clean (110) surface of RuAl, surface Ru atom (bonded to 2 H, 6 Al and 4 Ru, and to B of the adsorbate; 0.2 Å above the adsorbate-free surface's top heavy atom) beside reacted B2H6 (split into B2H4 (on Ru) and 2 × H (on Ru)), coverage 1.00 per nm² / r2SCAN+rVV10 (remark: other products may be lower) / Ru–B bond length to the adsorbate: 2.02 Å